C3Si3Sn2Zr2 (P3m1) by PW91 => DOS within ~0.2 eV of EF 0.528 states/eV per atom
CGeSiSn (Cm), ε_biax = +3% in the (001) plane by DFT (LDA) => DOS within ~0.2 eV of EF 0.046 states/eV per atom, strain energy 18.07 meV atom⁻¹, average in-plane stress (σxx + σyy)/2 (tensile > 0) 5.292 GPa
B2La (P6/mmm), ε_biax = +3% in the (11-20) plane by DFT-r2SCAN => DOS within ~0.2 eV of EF 0.481 states/eV per atom, ⟨vF⟩ 6.100 10⁵ m/s, average in-plane stress (σxx + σyy)/2 (tensile > 0) 2.365 GPa
IrSi4Ti (R-3m), 2 GPa by DFT-PBEsol => DOS within ~0.2 eV of EF 0.362 states/eV per atom